Within a learned potential, on a structure that it relaxed and DFT didn't, rock salt HfN in Fm$\bar{3}$m, #225 (partner: sapphire(0001)) is found to have an adhesion energy per unit area on α-Al2O3(0001) from a machine-learned interatomic potential (MLIP-optimized geometry, no DFT optimization) of 1.24 J m⁻².